Calculated properties

## Ba3La2UP6 (space group C2/m)
r2SCAN+rVV10 results
energy above hull (E_hull): 43 meV atom⁻¹
cohesive energy (E_coh): 4.94 eV per atom
crystal density: 5.25 g/cm^3
E_form (SOC): -1.418 eV per atom

## Li4Y3PuTe8 (space group R-3m)
HSE06 results
calculated band-gap energy: 1.35 eV

## C12H8N2O6S (space group Pmn2_1)
r2SCAN+rVV10 results
energy above hull (E_hull): 472 meV atom⁻¹
cohesive energy (E_coh): 5.01 eV per atom
crystal density: 1.70 g/cm^3

## KTlReBr6 (space group P-31c)
r2SCAN+rVV10 results
number of electrons in occupied 3p states per K atom: 6.0
normalized first moment of the occupied K 3p projected density of states about the VBM: -12.61 eV
number of electrons in occupied 6s states per Tl atom: 2.0
normalized first moment of the occupied Tl 6s projected density of states about the VBM: -3.88 eV
number of electrons in occupied 6p states per Tl atom: 0.8
number of electrons in occupied 5d states per Re atom: 5.1

## Rb2CeUO6 (space group Fm-3m)
r2SCAN shifted to the HSE06 gap results
E_onset (direct absorption, α = 10/μm): 4.05 eV
absorption coefficient at 589 nm from direct transitions: 0.00 per μm
η_max of an ideal 0.5 μm thick solar cell (direct transitions only): 0.2 %

## TaV2Rh (space group P4_2/mmc)
r2SCAN results
C_abs/V of a small sphere in water (400–700 nm): 10 μm²/μm³
C_abs/V of a small sphere in water (700–1350 nm): 2.6 μm²/μm³

## Sr2Au9Al3 (space group C2/c)
r2SCAN results
bare plasma frequency ωpl: 3.81 eV
rms electron group velocity at EF: 5.80 ×10⁵ m/s
product of electrical resistivity ρ and carrier mean free path λ: 21.1 ×10⁻¹⁶ Ω m²
minimum plasma frequency: 3.09 eV
plasma frequency along the direction where it is highest: 4.26 eV
ρ0λ along the best axis: 17.2 ×10⁻¹⁶ Ω m²

## AgIn(HPO4)2 (space group P2_1/c)
r2SCAN results
mean Bader charge on silver atoms: 0.75 e
mean Bader charge on indium atoms: 2.14 e
mean Bader charge on hydrogen atoms: 0.66 e
mean Bader charge on phosphorus atoms: 3.89 e
mean Bader charge on oxygen atoms: -1.50 e

## CaCuO(AsO4) (space group P212121)
r2SCAN results
Cu quadrupolar coupling constant CQ (absolute value): 100 MHz
highest NQR transition frequency for Cu: 50.7 MHz
principal component of the electric field gradient at the arsenic site: 14.0 ×10²¹ V/m²
asymmetry parameter η of the As EFG tensor: 0.23
As quadrupolar coupling constant CQ (absolute value): 105 MHz
highest NQR transition frequency for As: 53.0 MHz

## LaNi2AsP (space group P4/nmm)
r2SCAN results
Fermi-level density of states: 0.37 per eV per atom

## Rb3LuP2S8 (space group P2_1)
r2SCAN+rVV10 results
closest P–S contact distance: 2.01 Å
closest Lu–S contact distance: 2.70 Å
closest Rb–S contact distance: 3.25 Å

## SrMnPF (space group P4/nmm)
HSE06 results
calculated smallest valence-to-conduction band separation at the same k-point: 1.99 eV

## In3Ga3Bi (space group R-3)
r2SCAN results
dNN(Ga–Ga): 2.80 Å
closest In–Ga contact distance: 2.88 Å
closest In–Bi contact distance: 3.20 Å

## Sr2BeSi2O7 (space group P-421m)
HSE06 results
calculated band-gap energy: 6.80 eV

## V4MoAl (space group P4/mmm)
r2SCAN results
mean Bader charge on vanadium atoms: 0.25 e
mean Bader charge on molybdenum atoms: -0.71 e
mean Bader charge on aluminum atoms: -0.28 e

## FrCr3S5 (space group C2/m)
r2SCAN results
mean Fr Bader volume: 35.3 Å³
mean Cr Bader volume: 9.8 Å³
mean S Bader volume: 24.1 Å³

## Co6OF11 (space group Amm2)
r2SCAN+U results
me*[001]: 4.9 m_e

## BaCaZr8(PO4)12 (space group P-1)
r2SCAN results
mean Bader charge on barium atoms: 1.71 e
mean Bader charge on calcium atoms: 1.72 e
mean Bader charge on zirconium atoms: 2.82 e
mean Bader charge on phosphorus atoms: 3.91 e
mean Bader charge on oxygen atoms: -1.52 e

## Fe15O16 (space group P1)
r2SCAN+U shifted to the HSE06 gap results
static refractive index n(0): 2.30
electronic dielectric constant: 5.29
index of refraction n for 589 nm light: 2.10
zero-frequency electronic birefringence Δn(0): 0.145
optical birefringence at 589 nm: 0.595
E_onset (direct absorption, α = 1/μm): 1.74 eV

## ZrPdAu4 (space group C2/m)
r2SCAN results
remark: metallic, and in good metals electrons carry most of the heat
B/G ratio: 3.65
longitudinal elastic wave velocity (vl): 3.79 km s⁻¹
S-wave velocity VS: 1.70 km s⁻¹
Debye sound velocity vD: 1.91 km s⁻¹
characteristic Debye temperature Θ: 220 K
κ_min: 0.59 W/(m K)

## BaAg2ZnAl (space group Imm2)
r2SCAN results
bandwidth of hyperbolic dispersion: 0.00 eV
average interband contribution to Im(ε) in the 800–2500 nm range: 36

## Rb2InNp3O12 (space group C2/m)
r2SCAN results
calculated band-gap energy: 0.00 eV

## Na4Dy3ScTe8 (space group R-3m)
r2SCAN+rVV10 results
remark: 4f levels left out
energy above hull (E_hull): 5 meV atom⁻¹
crystal density: 5.63 g/cm^3
E_form (SOC): -1.510 eV per atom

## Sr3WO6 (space group C2/m)
GW (G0W0@r2SCAN) results
calculated smallest valence-to-conduction band separation at the same k-point: 5.18 eV
quasiparticle weight at the valence band maximum: 0.75
quasiparticle weight at the conduction band minimum: 0.81
calculated electronic band gap Eg with SOC included: 4.94 eV
calculated spin-orbit-corrected direct band-gap energy: 5.15 eV

## AlPSe (space group P2_1/m)
r2SCAN+rVV10 results
average electron effective mass: 0.32 m_e

## TiNiZnAl (space group F-43m)
r2SCAN results
450 nm reflectance: 49 %
550 nm reflectance: 42 %
633 nm reflectance: 45 %
650 nm reflectance: 46 %

## La2AgIn7 (space group P4mm)
r2SCAN results
closest Ag–In contact distance: 2.62 Å
dNN(In–In): 2.72 Å
closest La–In contact distance: 3.56 Å

## SrMgIn11 (space group C2/m)
r2SCAN results
C_abs/V of a small sphere in water (400–700 nm): 5.9 μm²/μm³
C_abs/V of a small sphere in water (700–1350 nm): 1.6 μm²/μm³

## Mn2NiRh5 (space group Pbam)
r2SCAN results
maximum integrated spin magnetization within an atomic sphere: 3.68 μB
total energy of the lowest non-AM ordering minus that of the lowest AM ordering: -26 meV per magnetic atom

## Sn(SeO3)2 (space group Pa-3)
r2SCAN results
DOS effective mass md* of the conduction band: 0.43 m_e
electron effective density of states (Nc) at 300 K: 7.1e+18 cm⁻³
energy offset of the second conduction band from the first: 1.39 eV
effective mass of a hole (m*h): 11 m_e
density of states effective mass of holes: 24 m_e
effective density of states for holes at T = 300 K: 2.9e+21 cm⁻³

## Mg4IrPd2 (space group R-3m)
r2SCAN results
Fermi-level density of states: 0.32 per eV per atom

## Ti2RhIr (space group Cmcm)
r2SCAN results
real part of the dielectric function at 633 nm: 7.6
imaginary part of the dielectric function at 633 nm: 24